Crystal	Symmetry	System	measured	Method	Remark	Result
GaP	R-3m	-	GaP (sphalerite, F-43m): formation enthalpy = -24.4 kcal/mol, or -0.529 eV/atom (298 K, dissociation pressure)	PBE	-	E_form -0.32 eV/atom
orthorhombic Cu2GaAlO4	Pnnm	-1.5% (001) biaxial strain	-	PBEsol	doubtful	hole effective mass m_h* harmonically averaged over directions 4.643 m₀
rhombohedral GeSi7	R3m	+3% [0001] uniaxial strain, lateral dimensions fixed	-	PBEsol	-	electron band mass 0.28 m₀
hexagonal TaNbN2	P-6m2	+4.5% axial strain in the [11-20] direction	-	PET-OMat-S (machine-learned potential)	-	strain energy per atom 34.02 meV per atom; longitudinal stress in uniaxial tension (+) or compression (−) 21.48 GPa
Hf2ZrNbN4	Pmm2	-	-	MACE-MPA-0 (machine-learned potential)	-	softest optical mode frequency at q = 0 (negative if unstable) 58.82 1/cm
orthorhombic CsGeI2Br	Pmmm	+2% (001) biaxial strain, out-of-plane dimension fixed	-	PBEsol	-	softest optical mode frequency at q = 0 (negative if unstable) -97.37 1/cm
TaRu3	Pm-3m	-	-	LDA	-	N(E) within ~0.2 eV of E_F 1.133 states/eV per atom; Fermi velocity averaged over the Fermi surface 4.777 10⁵ m/s
anatase TiO2	-	-	-	SevenNet-l3i5 (machine-learned potential)	-	total-energy difference E − E_P3121 -39.71 meV per atom